Computed values

PBEsol on r²SCAN+rVV10 geometries predicts that a free-standing (100) film of 5 cation layers cut from tetragonal (P42/nmc) HfO2 (indexed on a 3.6 × 3.6 × 5.2 Å cell, bare) (remark: not checked against measurements) has a surface energy γ (mean of both faces) of 1.61 J/m2, a relative energy ΔE referenced to monoclinic P21/c bulk of 872.5 meV per cation, an energy of the parent bulk crystal relative to the bulk monoclinic (P21/c) phase of 134.8 meV per cation and a magnitude of the vacuum-level offset between the two faces of 0.00 eV.

HSE06 on r²SCAN+rVV10 geometries predicts that a free-standing (001) film of 8 cation layers cut from monoclinic (P21/c) ZrO2 (in-plane lattice relaxed, with areas as cut, bare) (remark: not checked against measurements) has a surface energy γ (mean of both faces) of 1.31 J/m2, a relative energy ΔE referenced to monoclinic P21/c bulk of 275.2 meV per cation and a magnitude of the vacuum-level offset between the two faces of 0.00 eV.

r²SCAN on r²SCAN+rVV10 geometries gives a freestanding (110)-oriented Hf₀.₅Zr₀.₅O₂ thin film 8 cation layers thick, cut from the ferroelectric orthorhombic Pca2_1 phase (spontaneous polarization along c, Hf and Zr on alternating atomic planes, 2:1 Cl-for-O exchange, 1 O replaced per 37 Å² of each surface) (remark: not checked against measurements) a surface energy γ (mean of both faces, relative to the crystal and free HCl and H2O at 0 K) of 0.58 J/m2, an E − E_ref (ref.: bulk monoclinic P21/c with isolated HCl and H₂O at 0 K) of 222.7 meV per cation, an energy of the parent bulk crystal relative to the bulk monoclinic (P21/c) phase of 55.3 meV per cation, an E_sub per substitution of 2 Cl for one O on the pristine slab, using HCl and producing H₂O (negative when energetically favoured) of -2.619 eV and a magnitude of the vacuum-level offset between the two faces of 0.00 eV.